Relaxed structures from a DFT study of P on O's site in ZnO (P63mc)

They can include metastable forms, forms that only their symmetry keeps from distorting, and reference structures, such as a clean host or a free molecule. Many lattices were held, and may come from another functional. Learned potentials proposed many of the starting structures, and made any amorphous part.

A supercell with the defect (35 O, 1 P and 36 Zn atoms, charge -1), relaxed in r2SCAN:
72
Lattice="1.6177 -8.4059 -5.2115 -1.6177 8.4059 -5.2115 9.7063 0 -5.2115" pbc="T T T"
O 8.097 -0.912 -13.619
Zn 9.739 -1.832 -13.012
Zn 8.142 0.969 -13.005
O 4.853 0.878 -11.064
O 8.02 6.561 -11.064
O 8.088 -4.694 -11.04
O 9.661 -1.98 -11.046
O 6.507 -1.813 -11.043
O 7.97 0.982 -11.043
O 6.429 3.751 -11.025
Zn 1.624 -0.973 -10.577
Zn 3.231 1.841 -10.566
Zn 9.706 -3.81 -10.388
Zn 6.547 -3.654 -10.403
Zn 4.862 -0.959 -10.386
Zn 8.147 -0.878 -10.448
Zn 6.377 1.889 -10.394
Zn 4.825 4.697 -10.392
Zn 8.017 4.73 -10.394
O 1.613 -0.995 -8.611
O -0.036 1.89 -8.605
O 3.274 1.886 -8.603
O 3.237 -3.733 -8.467
O 8.079 -0.93 -8.467
O 4.936 -6.496 -8.351
O 8.11 -6.535 -8.423
O 9.695 -3.771 -8.424
O 6.494 -3.699 -8.431
O 4.835 -0.93 -8.412
O 6.431 1.879 -8.429
O 1.631 4.609 -8.413
O 4.851 4.681 -8.424
O 8.061 4.693 -8.428
Zn 1.617 0.919 -8.064
Zn 6.517 -7.513 -7.814
Zn 8.072 -4.679 -7.784
Zn 1.612 -4.612 -7.813
Zn 4.86 -4.615 -7.818
Zn 3.19 -1.858 -7.821
Zn 9.659 -1.902 -7.815
Zn 6.467 -1.837 -7.792
Zn 4.796 0.95 -7.798
Zn 8.035 0.922 -7.817
Zn -0.003 3.682 -7.8
Zn 3.257 3.673 -7.794
Zn 6.464 3.74 -7.799
Zn 1.666 6.481 -7.806
Zn 4.863 6.546 -7.8
O 3.244 -7.503 -5.968
O 4.881 -4.673 -5.855
O 8.088 0.908 -5.856
O 1.629 -4.664 -5.846
O 3.28 -2.001 -5.848
O 6.459 -1.856 -5.821
P 1.62 0.936 -5.843
O 4.968 0.936 -5.835
O 3.334 3.839 -5.831
O -0.083 3.85 -5.835
O 1.665 6.501 -5.843
Zn 1.64 -6.564 -5.357
Zn 3.263 -3.826 -5.168
Zn 4.803 -0.924 -5.24
Zn 8.058 -0.918 -5.167
Zn 6.538 1.867 -5.175
Zn 1.626 4.619 -5.234
Zn 1.627 -1.156 -5.137
Zn -0.18 1.994 -5.128
Zn 3.428 1.982 -5.132
O 4.861 -0.957 -3.257
O 1.625 -1.042 -3.141
O -0.074 1.915 -3.136
Zn 1.622 0.923 -2.796

A supercell with the defect (35 O, 1 P and 36 Zn atoms, charge -1), relaxed in HSE06:
72
Lattice="1.6177 -8.4059 -5.2115 -1.6177 8.4059 -5.2115 9.7063 0 -5.2115" pbc="T T T"
O 8.096 -0.915 -13.623
Zn 9.737 -1.833 -13.013
Zn 8.141 0.964 -13.009
O 4.854 0.881 -11.063
O 8.022 6.559 -11.063
O 8.088 -4.693 -11.039
O 9.66 -1.978 -11.045
O 6.505 -1.817 -11.042
O 7.972 0.978 -11.044
O 6.432 3.751 -11.026
Zn 1.622 -0.969 -10.572
Zn 3.232 1.843 -10.565
Zn 9.704 -3.807 -10.392
Zn 6.543 -3.658 -10.405
Zn 4.861 -0.958 -10.391
Zn 8.144 -0.88 -10.445
Zn 6.381 1.888 -10.396
Zn 4.827 4.694 -10.395
Zn 8.022 4.729 -10.396
O 1.613 -0.996 -8.606
O -0.039 1.89 -8.603
O 3.28 1.887 -8.601
O 3.238 -3.734 -8.462
O 8.078 -0.93 -8.462
O 4.937 -6.496 -8.35
O 8.11 -6.536 -8.424
O 9.696 -3.769 -8.425
O 6.494 -3.702 -8.43
O 4.837 -0.932 -8.415
O 6.433 1.879 -8.43
O 1.631 4.612 -8.416
O 4.851 4.68 -8.424
O 8.062 4.691 -8.428
Zn 1.618 0.923 -8.071
Zn 6.517 -7.512 -7.813
Zn 8.076 -4.68 -7.787
Zn 1.612 -4.615 -7.813
Zn 4.861 -4.618 -7.817
Zn 3.193 -1.856 -7.82
Zn 9.661 -1.901 -7.814
Zn 6.467 -1.841 -7.794
Zn 4.799 0.947 -7.8
Zn 8.036 0.922 -7.816
Zn -0.001 3.683 -7.802
Zn 3.254 3.674 -7.796
Zn 6.464 3.74 -7.801
Zn 1.663 6.481 -7.803
Zn 4.863 6.545 -7.801
O 3.243 -7.499 -5.964
O 4.878 -4.671 -5.853
O 8.087 0.908 -5.854
O 1.628 -4.663 -5.845
O 3.279 -1.995 -5.846
O 6.458 -1.857 -5.821
P 1.619 0.937 -5.844
O 4.967 0.935 -5.835
O -0.08 3.849 -5.835
O 3.33 3.837 -5.831
O 1.662 6.502 -5.841
Zn 1.637 -6.562 -5.355
Zn 3.262 -3.82 -5.173
Zn 4.804 -0.924 -5.236
Zn 8.059 -0.92 -5.172
Zn 6.535 1.867 -5.178
Zn 1.626 4.621 -5.23
Zn 1.625 -1.157 -5.135
Zn -0.185 1.996 -5.128
Zn 3.431 1.983 -5.13
O 4.86 -0.957 -3.252
O 1.624 -1.041 -3.139
O -0.076 1.914 -3.136
Zn 1.622 0.924 -2.799

A supercell with the defect (35 O, 1 P and 36 Zn atoms, charge -1), relaxed in PBEsol:
72
Lattice="1.6177 -8.4059 -5.2115 -1.6177 8.4059 -5.2115 9.7063 0 -5.2115" pbc="T T T"
O 8.098 -0.915 -13.624
Zn 9.739 -1.834 -13.012
Zn 8.141 0.964 -13.007
O 4.851 0.88 -11.063
O 8.024 6.562 -11.063
O 8.087 -4.694 -11.041
O 9.66 -1.979 -11.047
O 6.507 -1.813 -11.044
O 7.971 0.978 -11.046
O 6.432 3.751 -11.027
Zn 1.624 -0.968 -10.571
Zn 3.23 1.842 -10.56
Zn 9.704 -3.81 -10.39
Zn 6.546 -3.653 -10.403
Zn 4.862 -0.959 -10.389
Zn 8.147 -0.879 -10.444
Zn 6.378 1.889 -10.395
Zn 4.826 4.695 -10.393
Zn 8.019 4.73 -10.394
O 1.614 -0.991 -8.604
O -0.034 1.887 -8.599
O 3.271 1.883 -8.595
O 3.237 -3.732 -8.465
O 8.079 -0.93 -8.464
O 4.934 -6.497 -8.357
O 8.109 -6.537 -8.424
O 9.696 -3.77 -8.426
O 6.493 -3.701 -8.431
O 4.837 -0.931 -8.415
O 6.432 1.878 -8.431
O 1.629 4.611 -8.415
O 4.849 4.68 -8.425
O 8.062 4.692 -8.429
Zn 1.617 0.92 -8.059
Zn 6.515 -7.512 -7.813
Zn 8.074 -4.68 -7.786
Zn 1.612 -4.615 -7.812
Zn 4.859 -4.618 -7.818
Zn 3.193 -1.856 -7.818
Zn 9.662 -1.901 -7.815
Zn 6.467 -1.839 -7.792
Zn 4.799 0.947 -7.799
Zn 8.036 0.922 -7.816
Zn -0.003 3.683 -7.801
Zn 3.254 3.674 -7.794
Zn 6.463 3.74 -7.801
Zn 1.663 6.482 -7.804
Zn 4.863 6.545 -7.801
O 3.243 -7.501 -5.969
O 4.88 -4.674 -5.854
O 8.09 0.908 -5.855
O 1.629 -4.664 -5.846
O 3.281 -1.997 -5.848
O 6.457 -1.857 -5.822
P 1.62 0.938 -5.836
O 4.968 0.934 -5.837
O 3.331 3.841 -5.832
O -0.08 3.851 -5.838
O 1.662 6.502 -5.842
Zn 1.64 -6.563 -5.351
Zn 3.263 -3.823 -5.169
Zn 4.804 -0.924 -5.235
Zn 8.058 -0.921 -5.17
Zn 6.537 1.867 -5.176
Zn 1.626 4.621 -5.23
Zn 1.627 -1.158 -5.141
Zn -0.185 1.997 -5.133
Zn 3.432 1.985 -5.136
O 4.861 -0.957 -3.254
O 1.625 -1.038 -3.147
O -0.073 1.913 -3.142
Zn 1.622 0.924 -2.798

A supercell with the defect (35 O, 1 P and 36 Zn atoms, charge -1), relaxed in RPBE:
72
Lattice="1.6177 -8.4059 -5.2115 -1.6177 8.4059 -5.2115 9.7063 0 -5.2115" pbc="T T T"
O 8.099 -0.911 -13.609
Zn 9.748 -1.823 -13.007
Zn 8.157 0.971 -13
O 4.851 0.868 -11.064
O 8.015 6.567 -11.065
O 8.087 -4.695 -11.038
O 9.663 -1.984 -11.043
O 6.515 -1.802 -11.037
O 7.968 0.993 -11.04
O 6.425 3.754 -11.018
Zn 3.222 1.834 -10.587
Zn 8.162 -0.865 -10.451
Zn 9.708 -3.818 -10.382
Zn 6.557 -3.642 -10.398
Zn 4.863 -0.965 -10.374
Zn 6.363 1.893 -10.389
Zn 4.819 4.702 -10.383
Zn 8.011 4.738 -10.389
O 1.613 -0.988 -8.623
O -0.029 1.884 -8.619
O 3.267 1.88 -8.616
O 3.237 -3.727 -8.47
O 8.08 -0.929 -8.471
O 4.942 -6.492 -8.351
O 8.115 -6.539 -8.415
O 9.698 -3.778 -8.418
O 6.498 -3.695 -8.426
O 4.835 -0.93 -8.401
O 6.422 1.879 -8.425
O 1.631 4.602 -8.404
O 4.843 4.68 -8.415
O 8.059 4.7 -8.423
Zn 1.617 0.919 -8.056
Zn 6.521 -7.521 -7.815
Zn 8.071 -4.683 -7.777
Zn 1.612 -4.605 -7.815
Zn 4.859 -4.607 -7.821
Zn 3.182 -1.851 -7.82
Zn 9.656 -1.906 -7.818
Zn 6.471 -1.833 -7.784
Zn 8.027 0.921 -7.82
Zn 4.784 0.951 -7.793
Zn -0.001 3.668 -7.797
Zn 3.256 3.657 -7.787
Zn 6.463 3.742 -7.797
Zn 1.671 6.475 -7.802
Zn 4.862 6.546 -7.794
O 3.244 -7.509 -6.007
O 4.882 -4.673 -5.856
O 3.276 -2.008 -5.851
O 8.088 0.905 -5.857
O 1.631 -4.664 -5.847
O 6.453 -1.851 -5.813
P 1.619 0.94 -5.837
O 4.969 0.938 -5.833
O 3.341 3.843 -5.827
O -0.087 3.856 -5.836
O 1.669 6.494 -5.838
Zn 1.65 -6.572 -5.378
Zn 0.008 7.436 -5.385
Zn 3.265 -3.834 -5.158
Zn 4.789 -0.92 -5.243
Zn 8.053 -0.918 -5.155
Zn 6.544 1.869 -5.166
Zn 1.627 4.607 -5.237
Zn 1.629 -1.155 -5.142
Zn -0.18 2.001 -5.13
Zn 3.43 1.985 -5.133
O 4.86 -0.962 -3.262
O 1.627 -1.049 -3.144
O -0.079 1.918 -3.136
Zn 1.622 0.922 -2.847
